Computed values

AgCu3In [P-1] by MS-PBEl (remark: doubtful: it includes the strain energy of another functional's geometry) -> formation energy per atom 0.0 eV per atom
YMnCuP2 [I-4m2] by PBEsol+DMFT (remark: not the ground state) -> maximum dynamically screened moment of a d shell in the paramagnetic state 1.782 Bohr magnetons, maximum short-time (τ = 0) d-shell moment 2.433 Bohr magnetons
SrCuSCl [P4/nmm] by DFT-HSE06 -> formation energy per atom -1.5 eV per atom
Fe2Ni5Pd5 [Pmm2], Pmm2 order with 38% unlike pairs by DFT-r2SCAN -> DOS near EF (about ±0.4 eV) 0.799 states/eV per atom, spin polarization near the Fermi level -66.02 %, largest atomic spin magnetic moment 3.368 Bohr magnetons, energy per atom referenced to the Pmmm-ordered phase with 67% unlike pairs 8.792 meV per atom